First-principles data

| Formula | Symmetry | Theory | Alloy formation enthalpy from the C2/m parent compounds La$_2$YIn$_3$S$_6$ and La$_2$YIn$_3$Se$_6$ [meV/atom] |
|---|---|---|---|
| In$_3$La$_2$SSe$_5$Y | #1 | SevenNet-l3i5 (machine-learned potential) | -2.298 |